Q: What does LAK on r2SCAN geometries give for an In atom (neighbours O at 2.09, 2.09, 2.12, 2.18, 2.32 and 2.35 Å; nearest metal Ga at 3.03 Å; 2.92 Å from the defect) at interstitial H (charge +1; as a hydroxyl; nearest metals In at 2.8 Å, In at 2.9 Å, In at 2.9 Å, In at 3.0 Å and In at 3.0 Å) in amorphous mixed oxide of indium, gallium and zinc in the atomic proportions 10:1:1 (remark: such values missed their lab check, which had only other elements; a learned potential made the glass; includes a lasting rearrangement of the glass)?
A: The nuclear quadrupole interaction constant C_Q(¹¹⁵In) is -135 MHz and the electric-field-gradient (EFG) asymmetry η is 0.77.

Q: What does DFT-r2SCAN give for an additional ruthenium atom in the amorphous GeSe matrix (in charge state 0, mean value across supercells) (remark: a learned potential made the glass; a saddle is unconfirmed)?
A: The Bader charge on the ruthenium (Ru) atom at the migration transition state is -0.11 e, the M_tot at the migration TS is 0.0 μ_B, the nearest-neighbor distance of Ru at the transition state of migration is 2.29 angstrom and the host strain energy at the saddle point of the hop is 2.77 eV.

Task: estimate the HISS result for the C_Si–F complex near the interface between SiO2 and the polar faces of 4H-SiC (distance from interface 1 0.8 Å, within 4H-SiC, (0001) Si-face in contact with SiO2) (remark: one site in one model; shallow levels aren't counted).
Answer: thermodynamically stable charge state with EF at the 4H-SiC valence band maximum 1 e and stable defect charge in the n-type limit (EF = E_CBM) of 4H-SiC 0.00 e

Task: estimate the DFT-HSE06 result for La on Hf's site next to La on Zr's site in HfZrO4 (space group Pc) (an ordered alloy, in its lowest form at each charge) (remark: not checked against measurements).
Answer: lowest principal elastic dipole moment at charge 0 (positive sign: defect expands the lattice) 30.8 eV, P2 (q = 0), elastic dipole tensor eigenvalue with P1 ≤ P2 ≤ P3 (positive for expansion) 40.8 eV and elastic dipole tensor, max. principal value (q = 0, > 0 for expansion) 47.7 eV